In the lab, unstrained CoFe (ordered CsCl type, Pm-3m) shows an ordered moment of 3.05 μB (for Fe, approximate). At the WC level, monoclinic CoFe (C2/m) (uniaxial [010] strain of +4.5%) shows a density of states within about 0.2 eV of the Fermi level of 0.908 states/eV per atom, a spin polarisation near the Fermi level of -66.09 % and a largest spin moment on one atom of 2.633 μB. As measured, Fe3Se4 (C2/m) has an ordered moment of 2.27 μB (monoclinic, pseudo NiAs type, powder, for Fe, 4.2 K, Fe(2) site, 4(i), neutron diffraction). At the PBEsol level, monoclinic Fe3Se4 (triiron tetraselenide) (C2/m) shows a density of states within about 0.2 eV of the Fermi level of 0.893 states/eV per atom, a spin polarisation near the Fermi level of -21.50 % and a largest spin moment on one atom of 1.189 μB.